{"formula": "interstitial H near the interface of Al2O3 on GaN(0001)", "case": "1.3 Å into the GaN from interface 1, the Ga face, (0001), of GaN against Al2O3, bonded to 1 N at charge +1, bonded to 1 Ga at charge -1", "xc": "HSE06 hybrid DFT", "remark": "one site in one model; its depth differs with its charge; this method missed its lab check", "transition level above valence band of GaN (+1/-1) [eV]": 2.57, "transition level below conduction band of GaN (+1/-1) [eV]": 0.64, "transition level above valence band of amorphous Al2O3 (+1/-1) [eV]": 2.98, "transition level below conduction band of amorphous Al2O3 (+1/-1) [eV]": 2.46}
{"formula": "nitrogen vacancy near the SiO₂/GaN(1-100) interface", "case": "depth 1.8 Å in GaN from interface 2, 4 Ga nearest neighbours", "xc": "HISS", "remark": "one site in one model; one charge is only metastable; the defect moves or rebonds away from this site; the same calculation in HSE06 missed its lab check", "transition level above valence band of GaN (+1/0) [eV]": 4.69, "transition level above valence band of GaN (+1/-1) [eV]": 4.16}